crystal & symmetry & method & shear modulus [GPa] & Young's modulus [GPa] \\
\hline
ZrNiSi & Pnma & r2SCAN+rVV10 & 110 & 273 \\